First-principles data

According to LAK, hexagonal ZrN (zirconium nitride) (P6_3/mmc) (hexagonal wurtzite as starting point) (remark: doubtful: it includes the strain energy of another functional's geometry) has a ΔE relative to the NiAs-type structure of -197.8 meV per atom.